DFT results

At the DFT-PBE level, Ca2Hg2CS [P-6] shows a V/N of 21.4 A^3/atom.
At the DFT-r2SCAN level, InAuO [P4222, tetragonal] shows an E_form of -0.31 eV per atom.
According to DFT-PBE, LaYB4C4 [P4/m] has an electronic DOS in a window of about ±0.2 eV centered on the Fermi energy of 0.191 states/eV per atom.
According to DFT-PBEsol, Ga4C [P-43m, cubic] has an electronic DOS in a window of about ±0.2 eV centered on the Fermi energy of 0.327 states/eV per atom.
At the DFT-r2SCAN level, Sr2CuTeO6 [I4/m] (+1.6% biaxial strain in the (001) plane) shows a net magnetization of 0.10 Bohr magnetons per atom.
According to DFT-PBEsol, Y5Al3N8 [C2/m, monoclinic] (remark: doubtful: this method may have relaxed the cell to another structure than the given one) has a V/N of 12.2 A^3/atom.
At the DFT-PBEsol level, YFe2 [P63/mmc, hexagonal] (+2.25% isotropic strain within the (0001) plane) shows a (0001) out-of-plane strain of -1.717 %.
At the PBE+U level, Ni2SbAsO6 [Cmcm, orthorhombic] shows a maximum spin magnetic moment on a single atom of 1.800 μB.